First-principles data

Q: What does DFT (PBE) give for TlInBi2F8 in Cm?
A: The energy relative to the composition-weighted average of TlBiF4 and InBiF4 in their P21 forms is 0.513 meV atom⁻¹.